Simulation summary

SevenNet-0 (machine-learned potential) predicts that IrSr₂O₃ (Immm, orthorhombic) has a formation energy of -1.97 eV atom⁻¹.